Computed values

Task: estimate the HISS + one-dimensional multiphonon theory with HSE06 coupling result for Ga on Zn's site next to a vacancy of In in InGaZnO4 [P2/m] (with its cations ordered, on the In site with 6 O neighbours at a mean 2.19 Å, net spin 1 μB at charge -1 and 0 μB at charge -2) (remark: such values missed their lab check badly, and real capture can be far faster).
Answer: σn (direct multiphonon, 300 K, q = -1) 1.2e-18 cm²